DFT results

monoclinic ordered TaTe2.5Se1.5 (Pm, no. 6); GGA-PBEsol; density of states within about 0.4 eV of the Fermi level: 0.324 states/eV per atom; energy of mixing from TaTe4 and TaSe4 in the P4/mcc structure: -3.772 meV/atom
YCu2O4 (I41/a); BLYP (remark: doubtful: the run may have ended in a false, metastable or unconverged electronic or spin state); density of states within about 0.4 eV of the Fermi level: 0.469 states/eV per atom; largest spin moment on one atom: 0.000 μB
cubic NiSb2 (nickel diantimonide) (Pa-3, no. 205); r2SCAN+rVV10; density of states within about 0.4 eV of the Fermi level: 0.320 states/eV per atom
rhombohedral CuLaO3 (R-3c, no. 167), Mg incorporated on the La sublattice, 25% Mg; r2SCAN+SOC; density of states within about 0.4 eV of the Fermi level: 0.263 states/eV per atom
triclinic Sc5GeTe5 (P-1, no. 2); HSE06; density of states within about 0.4 eV of the Fermi level: 0.244 states/eV per atom
Pt2Cu3 (P42/m); r2SCAN+SOC; density of states within about 0.4 eV of the Fermi level: 0.587 states/eV per atom
orthorhombic PtRhRuNb (Pmmm, no. 47); r²SCAN; density of states within about 0.4 eV of the Fermi level: 0.568 states/eV per atom
Ru2B3 (P63/mmc); r2SCAN+rVV10; density of states within about 0.4 eV of the Fermi level: 0.202 states/eV per atom
tetragonal Ti2Ge (I4/mmm, no. 139), Pb incorporated on the Ge sublattice, 1 in 10; r²SCAN; density of states within about 0.4 eV of the Fermi level: 0.941 states/eV per atom
orthorhombic Sn3InTi12 (Pmmm, no. 47), neutral Ti-site vacancy (site 1 of 5), 32-atom cell; GGA-PBEsol; density of states within about 0.4 eV of the Fermi level: 1.435 states/eV per atom
tetragonal Rh2CaSi2 (I4/mmm, no. 139); r2SCAN+SOC; density of states within about 0.4 eV of the Fermi level: 0.328 states/eV per atom
rhombohedral GaZnCu2Y4 (R-3m, no. 166), Pb incorporated on the Ga sublattice, 1 in 4; MS1; density of states within about 0.4 eV of the Fermi level: 0.716 states/eV per atom